Crystal & Space group & Functional & Result \\
\hline
ScWC2 (scandium tungsten carbide) & R-3m, rhombohedral & r²SCAN & ħω_p (intraband, unscreened) 5.19 eV; lowest principal unscreened plasma frequency 4.98 eV; lowest plasmon energy 22.60 eV; solar-weighted absorptance of an optically thick sample 50 %; daylight transmittance of a 10 nm film 31 %; width of the hyperbolic region 0.00 eV \\
wendwilsonite (Ca2Mg(AsO4)2·2H2O) & - & r²SCAN + SOC & spin-splitting energy ΔE (VB) 0.00 meV; spin-splitting parameter α of the valence band 0.00 eV Å; conduction-band spin splitting 0.00 meV; k-linear conduction-band spin-splitting coefficient 0.00 eV Å \\